| formula | space group | method | a-axis length [angstrom] | c-axis length [angstrom] |
|---|---|---|---|---|
| Mg3Cd3S2Se4 | P3m1 | r²SCAN | 4.220 | 20.52 |